Calculated properties

La2RuIr3 in No. 194 by r2SCAN => unscreened plasma energy of free electrons 3.28 eV, least unscreened plasma energy over polarisations 2.46 eV, lowest plasmon 11.80 eV, plasmonic quality −ε1/ε2 at 633 nm 0.09, sunlight absorbed by an opaque piece 37 %, daylight through a 10 nm film 15 %
YRh2Ga2 in No. 129 by r2SCAN => unscreened plasma energy of free electrons 4.31 eV, least unscreened plasma energy over polarisations 3.45 eV, lowest plasmon 13.72 eV, plasmonic quality −ε1/ε2 at 633 nm 0.21, sunlight absorbed by an opaque piece 38 %, daylight through a 10 nm film 27 %
TlBa2CuO5 (Tl-1201) by r2SCAN => unscreened plasma energy of free electrons 2.25 eV, sunlight absorbed by an opaque piece 75 %, daylight through a 10 nm film 83 %, mean interband ε2 from 800 to 2500 nm 5.5
Ni4Zn3Al in No. 123 by r2SCAN => unscreened plasma energy of free electrons 5.98 eV, least unscreened plasma energy over polarisations 5.07 eV, lowest plasmon 15.51 eV, plasmonic quality −ε1/ε2 at 633 nm 0.57, sunlight absorbed by an opaque piece 37 %, daylight through a 10 nm film 38 %
Mg8RhPd2 in No. 12 by r2SCAN => unscreened plasma energy of free electrons 5.60 eV, least unscreened plasma energy over polarisations 4.91 eV, lowest plasmon 11.98 eV, plasmonic quality −ε1/ε2 at 633 nm 1.2, sunlight absorbed by an opaque piece 25 %, daylight through a 10 nm film 34 %
TaNb2Rh3 in P4/mmm by r2SCAN => unscreened plasma energy of free electrons 7.15 eV, least unscreened plasma energy over polarisations 6.87 eV, lowest plasmon 10.02 eV, sunlight absorbed by an opaque piece 34 %, daylight through a 10 nm film 13 %, width of hyperbolic range 0.00 eV
Ca3AuZn2 in P4/mmm by r2SCAN => unscreened plasma energy of free electrons 5.86 eV, least unscreened plasma energy over polarisations 5.64 eV, lowest plasmon 11.56 eV, plasmonic quality −ε1/ε2 at 633 nm 1.6, sunlight absorbed by an opaque piece 28 %, daylight through a 10 nm film 56 %
TiNb in P4/nmm by r2SCAN => unscreened plasma energy of free electrons 5.19 eV, lowest plasmon 10.29 eV, plasmonic quality −ε1/ε2 at 633 nm 0.38, sunlight absorbed by an opaque piece 34 %, daylight through a 10 nm film 29 %, mean interband ε2 from 800 to 2500 nm 54
Y5RuAg2 in Pbam by r2SCAN => unscreened plasma energy of free electrons 2.34 eV, least unscreened plasma energy over polarisations 1.93 eV, lowest plasmon 12.02 eV, plasmonic quality −ε1/ε2 at 633 nm 0.01, sunlight absorbed by an opaque piece 45 %, daylight through a 10 nm film 30 %
Mg5In4Sn in No. 123 by r2SCAN => unscreened plasma energy of free electrons 8.84 eV, least unscreened plasma energy over polarisations 7.27 eV, lowest plasmon 11.78 eV, plasmonic quality −ε1/ε2 at 633 nm 0.72, sunlight absorbed by an opaque piece 17 %, daylight through a 10 nm film 12 %
Hf3Tc2In in P4/mmm by r2SCAN => unscreened plasma energy of free electrons 3.83 eV, least unscreened plasma energy over polarisations 2.62 eV, lowest plasmon 14.45 eV, sunlight absorbed by an opaque piece 48 %, daylight through a 10 nm film 16 %, width of hyperbolic range 0.11 eV
Au4Ga in No. 65 by r2SCAN => unscreened plasma energy of free electrons 7.53 eV, least unscreened plasma energy over polarisations 7.34 eV, plasmonic quality −ε1/ε2 at 633 nm 2.1, sunlight absorbed by an opaque piece 21 %, daylight through a 10 nm film 37 %, width of hyperbolic range 0.00 eV